Computed values

Q: What does PET-MAD-S 1.6+D3(BJ) (machine-learned potential) give for GaB2N2As (space group Cm)?
A: The lowest ω_opt(Γ) (< 0 if imaginary) is 151.6 cm⁻¹.

Task: estimate the PET-MAD-S 1.6+D3(BJ) (machine-learned potential) result for BiSb3Te6 (space group Pm).
Answer: lowest ω_opt(Γ) (< 0 if imaginary) 40.47 cm⁻¹

Q: What does EAM (force field) give for CoPtNi (space group P2/m)?
A: The lowest ω_opt(Γ) (< 0 if imaginary) is 55.11 cm⁻¹.

Q: What does MACE-MPA-0+D3(BJ) (machine-learned potential) give for YNbO4 (space group P21)?
A: The lowest ω_opt(Γ) (< 0 if imaginary) is 95.35 cm⁻¹.

Task: estimate the DFT (PBEsol) result for ordered In0.4Ga0.4Al0.2As (space group R3m).
Answer: lowest ω_opt(Γ) (< 0 if imaginary) 33.37 cm⁻¹

Q: What does DFT (PBE) give for MgCdZnTe3 (space group P3m1)?
A: The lowest ω_opt(Γ) (< 0 if imaginary) is 31.69 cm⁻¹.

Q: What does MACE-MPA-0 (machine-learned potential) give for AgAuCd2Sb2 (space group R3m)?
A: The lowest ω_opt(Γ) (< 0 if imaginary) is 20.61 cm⁻¹.

Q: What does DFT (PBEsol) give for SnSi2Ge3 (space group Imm2)?
A: The lowest ω_opt(Γ) (< 0 if imaginary) is 61.49 cm⁻¹.

Q: What does DFT (PBEsol) give for In5As3Sb2 (space group R3m)?
A: The lowest ω_opt(Γ) (< 0 if imaginary) is 24.67 cm⁻¹.

Q: What does PET-OMat-S+D3(BJ) (machine-learned potential) give for TaReS4 (space group Pm)?
A: The lowest ω_opt(Γ) (< 0 if imaginary) is 127.2 cm⁻¹.

Task: estimate the MACE-MPA-0 (machine-learned potential) result for TiNb2CN2 (space group I4mm).
Answer: lowest ω_opt(Γ) (< 0 if imaginary) 108.7 cm⁻¹

Task: estimate the DFT (PBEsol) result for RhCo (space group P63/mmc).
Answer: lowest ω_opt(Γ) (< 0 if imaginary) 96.72 cm⁻¹

Task: estimate the DFT (PBE) result for TaNb5N6 (space group P-62m).
Answer: lowest ω_opt(Γ) (< 0 if imaginary) 182.3 cm⁻¹

Task: estimate the PET-OMAD-S (machine-learned potential) result for Ta2WSi6 (space group C222).
Answer: lowest ω_opt(Γ) (< 0 if imaginary) 127.1 cm⁻¹

Task: estimate the DFT (PBE) result for ordered InP0.8As0.2 (space group I-4m2).
Answer: lowest ω_opt(Γ) (< 0 if imaginary) 46.12 cm⁻¹

Task: estimate the Stillinger-Weber (force field) result for HgZnSSe (space group R3m).
Answer: lowest ω_opt(Γ) (< 0 if imaginary) 68.92 cm⁻¹

Task: estimate the PET-OMat-S (machine-learned potential) result for WSiC2 (space group P3m1).
Answer: lowest ω_opt(Γ) (< 0 if imaginary) 143.5 cm⁻¹

Task: estimate the MACE-MPA-0 (machine-learned potential) result for PbRuO4 (space group P-421m).
Answer: lowest ω_opt(Γ) (< 0 if imaginary) 32.86 cm⁻¹

Task: estimate the DFT (LDA) result for Sc2S2Se (space group I-4m2).
Answer: lowest ω_opt(Γ) (< 0 if imaginary) 31.55 cm⁻¹

Q: What does PET-OMat-S (machine-learned potential) give for VCr3B3C (space group Amm2)?
A: The lowest ω_opt(Γ) (< 0 if imaginary) is 215.9 cm⁻¹.

Q: What does DFT (PBEsol) give for TlBiSeTe (space group R3m)?
A: The lowest ω_opt(Γ) (< 0 if imaginary) is 47.43 cm⁻¹.

Task: estimate the EAM (force field) result for FeCo2Ni3 (space group P4mm).
Answer: lowest ω_opt(Γ) (< 0 if imaginary) 106.9 cm⁻¹

Task: estimate the DFT (LDA) result for Ga3PAsSb (space group P3m1).
Answer: lowest ω_opt(Γ) (< 0 if imaginary) 47.30 cm⁻¹

Task: estimate the PET-MAD-S 1.6 (machine-learned potential) result for ordered Ta0.5Nb0.5N (space group Imm2).
Answer: lowest ω_opt(Γ) (< 0 if imaginary) 209.8 cm⁻¹

Task: estimate the DFT (PBEsol) result for AgCu2Sn (space group Cmcm).
Answer: lowest ω_opt(Γ) (< 0 if imaginary) 25.11 cm⁻¹

Task: estimate the DFT (PBEsol) result for CaAlAs (space group P3m1).
Answer: lowest ω_opt(Γ) (< 0 if imaginary) 152.5 cm⁻¹

Task: estimate the MACE-MPA-0 (machine-learned potential) result for HfNb2CN2 (space group P-3m1).
Answer: lowest ω_opt(Γ) (< 0 if imaginary) 76.70 cm⁻¹

Q: What does PET-OMat-S (machine-learned potential) give for Hf2ZrTi2N5 (space group Imm2)?
A: The lowest ω_opt(Γ) (< 0 if imaginary) is 115.0 cm⁻¹.

Task: estimate the PET-OMat-S+D3(BJ) (machine-learned potential) result for Te2As2S (space group C2/m) (remark: doubtful: it relaxed to a cell whose proportions differ from the given one's by over 8%).
Answer: lowest ω_opt(Γ) (< 0 if imaginary) -37.36 cm⁻¹

Q: What does PET-MAD-S 1.6 (machine-learned potential) give for TaVRu2 (space group P4/mmm)?
A: The lowest ω_opt(Γ) (< 0 if imaginary) is 80.25 cm⁻¹.

Q: What does EAM (force field) give for W3Mo4 (space group C2/m)?
A: The lowest ω_opt(Γ) (< 0 if imaginary) is 95.55 cm⁻¹.

Q: What does DFT (PBEsol) give for InGa2Al2As5 (space group R3m)?
A: The lowest ω_opt(Γ) (< 0 if imaginary) is 36.84 cm⁻¹.